Computed values

Q: What does PBEsol give for Cs2AgTaSe4 (space group Fddd)?
A: The static dielectric constant is 7.